r2SCAN+rVV10 predicts that the 121Sb Mössbauer spectrum of La4SbTe3 [Cmmm] has a δ(Sb) relative to InSb of 1.23 mm/s, a Sb quadrupole coupling constant of 0.42 mm/s, a principal component of the electric field gradient at the antimony site of -0.95 ×10²¹ V/m² and a ηQ(Sb) of 0.28.

r2SCAN+rVV10 predicts that MnSe2 [Cmce] has a manganese 3d occupation number per atom of 5.3, a mean energy of the filled manganese 3d states measured from the Fermi level of -3.68 eV, a selenium 4p occupation number per atom of 4.5 and a mean energy of the filled selenium 4p states measured from the Fermi level of -3.24 eV.

hybrid DFT (HSE06) gives C24H28N4O4 [P-1] a computed minimum direct energy gap of 3.76 eV and a computed Eg (with SOC) of 3.74 eV.

DFT (r2SCAN) predicts that Zr5Si2As2 [Cmce] has an unscreened Drude plasma energy of 2.15 eV, a lowest of the three principal unscreened plasma energies of 1.72 eV, a lowest plasmon energy ħω_pl of 18.19 eV, a solar absorptivity of the opaque material of 47 %, a fraction of daylight transmitted by a 10-nm-thick film of 32 % and a bandwidth of hyperbolic dispersion of 0.00 eV.

DFT (r2SCAN) gives Mn3Zn10 [Fmm2] a V/N of 14 Å3/atom.

DFT (r2SCAN) predicts that Hf5P6 [C2/m] has an unscreened Drude plasma energy of 4.55 eV, a lowest of the three principal unscreened plasma energies of 4.27 eV, a lowest plasmon energy ħω_pl of 19.34 eV, a solar absorptivity of the opaque material of 53 %, a fraction of daylight transmitted by a 10-nm-thick film of 40 % and a bandwidth of hyperbolic dispersion of 0.00 eV.

DFT (r2SCAN) gives RbF4 [P1] a me* (DOS) of 14 mₑ, an effective density of states at the conduction band edge at 300 K of 1.4e+21 cm^-3, a spacing of the two lowest CBs of 0.07 eV, a hole effective mass mp* of 21 mₑ, a valence-band density-of-states effective mass of 29 mₑ and a valence band effective density of states Nv at 300 K of 3.8e+21 cm^-3.

DFT (r2SCAN) predicts that rock-salt ZrC has an absorption cross section per unit volume of a small sphere in water from 400 to 700 nm of 16 μm²/μm³ and an absorption cross section per unit volume of a small sphere in water from 700 to 1350 nm of 6.4 μm²/μm³.

r2SCAN+SOC predicts that CH4LaNaO7P2 [P21/c] has a spin splitting of the valence band of 0.00 meV, a VB spin-splitting coefficient α of 0.00 eV Å, a SOC-induced conduction-band spin splitting of 0.00 meV and a linear spin-splitting coefficient of the conduction band of 0.00 eV Å.

r2SCAN+rVV10 shifted to the HSE06 gap gives BaAs [Immm] a long-wavelength refractive index of 2.68, a high-frequency dielectric constant ε∞ of 7.20, a refractive index at a wavelength of 589 nm of 3.02, a static electronic birefringence of 0.321, a Δn(589 nm) of 0.639 and a lowest photon energy with direct absorption coefficient α_dir ≥ 1 μm⁻¹ of 1.37 eV.

DFT (r2SCAN) predicts that Zr2ZnGa [P21/m] has a ΔEf of -0.5 eV/atom.

DFT (r2SCAN) predicts that Ta5AlB2 [I4/mcm] has an ε1 at 633 nm of 4.4 and an imaginary relative permittivity (2nk) at 633 nm of 21.